First-principles data

Crystal & Case & Functional & Remark & Result \\
\hline
t-KNbO3(001) (space group P4mm) between TiN(001) electrodes in short circuit & 16 cation planes thick, ending in NbO2 below and KO above, rock-salt TiN strained to fit the film, started as one domain, polarized away from the top interface, planes counted from the interface that the polarization points away from & r2SCAN+rVV10 & not checked against measurements; the electrode is strained by up to 6.0% & polar cation–anion offset (out of plane, cation plane no. 7) 0.10 Å; polar cation–anion offset (out of plane, cation plane no. 8) 0.16 Å; polar cation–anion offset (out of plane, cation plane no. 9) 0.10 Å; polar cation–anion offset (out of plane, cation plane no. 10) 0.15 Å; polar cation–anion offset (out of plane, cation plane no. 11) 0.09 Å; polar cation–anion offset (out of plane, cation plane no. 12) 0.13 Å \\
wurtzite AlN(0001) capacitor with short-circuited Al(111) electrodes & 8 cation planes thick, fcc Al strained to fit the film, abrupt single-domain model, polarized from bottom to top, with one N vacancy in the outermost layer at the top interface, one per 58 Å², neutral cell, planes counted from the interface that the polarization points away from & r2SCAN+rVV10 & not checked against measurements; an electrode reconstructed & polar cation–anion offset (out of plane, cation plane no. 7) 0.59 Å; polar cation–anion offset (out of plane, cation plane no. 8) 0.66 Å \\
tetragonal P4mm PbTiO3(001) ferroelectric capacitor with Pt(001) electrodes under short-circuit boundary conditions & 17 cation planes, PbO-terminated, fcc Pt strained to the film, abrupt single-domain model, all outermost cations at the top interface replaced by Ba, P pointing away from the top interface, planes numbered from the interface P points away from & r2SCAN+rVV10 & not checked against measurements & polar cation–anion offset (out of plane, cation plane no. 7) 0.42 Å; polar cation–anion offset (out of plane, cation plane no. 8) 0.31 Å; polar cation–anion offset (out of plane, cation plane no. 9) 0.42 Å; polar cation–anion offset (out of plane, cation plane no. 10) 0.32 Å; polar cation–anion offset (out of plane, cation plane no. 11) 0.42 Å; polar cation–anion offset (out of plane, cation plane no. 12) 0.31 Å \\
wurtzite AlN(0001) capacitor with short-circuited Pt(111) electrodes & 8 cation planes thick, fcc Pt strained to fit the film, abrupt single-domain model, with 1/3 H added for each outermost cation at its top interface, polarized toward the top interface, planes counted from the interface that the polarization points away from & r2SCAN+rVV10 & not checked against measurements; an electrode reconstructed & polar cation–anion offset (out of plane, cation plane no. 7) 0.59 Å; polar cation–anion offset (out of plane, cation plane no. 8) 0.62 Å \\